Cu (#225) | r2SCAN+D3(BJ) | D(E) averaged from about 0.2 eV below to about 0.2 eV above E$_F$: 0.281 states/eV per atom | Fermi velocity averaged over the Fermi surface: 11.46 10⁵ m/s | directionally averaged bare plasma frequency: 9.370 eV | direction-averaged ρλ: 6.461 10⁻¹⁶ Ω m² [measured: plasma energy 8.76 eV (Drude fit to optical data)]